compound  space group  theory  result
Nb-Ni-Ga compound NbNi2Ga  P4/mmm  SevenNet-0 (machine-learned potential)  isotropic shear modulus μ (Hill approximation) 37.50 GPa; VRH Young's modulus 104.5 GPa; elastic modulus C11 187.2 GPa; elastic modulus C12 151.0 GPa; elastic modulus C13 143.7 GPa; elastic modulus C33 211.2 GPa
zirconium tin oxide (ZrSn2O6)  P-31m  PET-OMAD-S (machine-learned potential)  isotropic shear modulus μ (Hill approximation) 91.19 GPa; VRH Young's modulus 235.4 GPa; elastic modulus C11 327.4 GPa; elastic modulus C12 154.3 GPa; elastic modulus C13 137.6 GPa; elastic modulus C33 216.3 GPa
AlGa2P2Sb  Cm  DFT-PBEsol  isotropic shear modulus μ (Hill approximation) 42.06 GPa; VRH Young's modulus 105.7 GPa; Poisson's ratio ν_H in the Hill approximation 0.256; H_V (empirical estimate) 6.351 GPa; speed of sound (longitudinal, polycrystalline) 5.487 km/s
B5As2Sb3  Imm2  PET-OMat-S (machine-learned potential)  isotropic shear modulus μ (Hill approximation) 90.81 GPa; VRH Young's modulus 211.9 GPa; Poisson's ratio ν_H in the Hill approximation 0.167; H_V (empirical estimate) 13.71 GPa; speed of sound (longitudinal, polycrystalline) 6.307 km/s; polycrystalline transverse sound velocity 3.988 km/s
Y2Cu2GeSn  P3m1  PET-OMAD-S (machine-learned potential)  isotropic shear modulus μ (Hill approximation) 56.05 GPa; VRH Young's modulus 138.7 GPa; elastic modulus C11 170.5 GPa; elastic modulus C12 65.90 GPa; elastic modulus C13 53.08 GPa; elastic modulus C33 120.5 GPa
hafnium zirconium niobium nitride (HfZr2NbN4)  Pmmm  SevenNet-l3i5 (machine-learned potential)  isotropic shear modulus μ (Hill approximation) 110.1 GPa; VRH Young's modulus 289.1 GPa; Poisson's ratio ν_H in the Hill approximation 0.314; speed of sound (longitudinal, polycrystalline) 6.734 km/s; polycrystalline transverse sound velocity 3.510 km/s; Debye temperature derived from elastic moduli 512.9 K
La2Ge2S3OCl2  Pm  MACE-MPA-0 (machine-learned potential)  isotropic shear modulus μ (Hill approximation) 11.09 GPa; VRH Young's modulus 28.42 GPa; Poisson's ratio ν_H in the Hill approximation 0.281; speed of sound (longitudinal, polycrystalline) 3.326 km/s; polycrystalline transverse sound velocity 1.834 km/s; Debye temperature derived from elastic moduli 194.7 K
cesium lithium indium iodide (Cs2LiInI4)  P2/m  DFT-PBEsol  isotropic shear modulus μ (Hill approximation) 5.55 GPa; VRH Young's modulus 14.68 GPa; Poisson's ratio ν_H in the Hill approximation 0.323; speed of sound (longitudinal, polycrystalline) 2.225 km/s; polycrystalline transverse sound velocity 1.137 km/s
Co6SiGe2  P-62m  MACE-MPA-0 (machine-learned potential)  isotropic shear modulus μ (Hill approximation) 74.06 GPa; VRH Young's modulus 198.3 GPa; elastic modulus C11 326.9 GPa; elastic modulus C12 193.6 GPa; elastic modulus C13 150.7 GPa; elastic modulus C33 241.4 GPa
V-Cu compound VCu2  P6/mmm  SevenNet-0 (machine-learned potential)  isotropic shear modulus μ (Hill approximation) 69.47 GPa; VRH Young's modulus 183.4 GPa; elastic modulus C11 279.5 GPa; elastic modulus C12 117.7 GPa; elastic modulus C13 112.5 GPa; elastic modulus C33 283.3 GPa
InCd2KTe2Se2  Fmm2  MACE-MPA-0 (machine-learned potential)  isotropic shear modulus μ (Hill approximation) 8.47 GPa; VRH Young's modulus 22.64 GPa; ω_max(Γ) of the simulation cell 201.7 1/cm; Poisson's ratio ν_H in the Hill approximation 0.336; speed of sound (longitudinal, polycrystalline) 2.724 km/s; polycrystalline transverse sound velocity 1.353 km/s
Zr3Ag3Cu2  P-62m  PET-OMAD-S (machine-learned potential)  isotropic shear modulus μ (Hill approximation) 29.90 GPa; VRH Young's modulus 82.29 GPa; elastic modulus C11 178.8 GPa; elastic modulus C12 75.24 GPa; elastic modulus C13 110.4 GPa; elastic modulus C33 105.9 GPa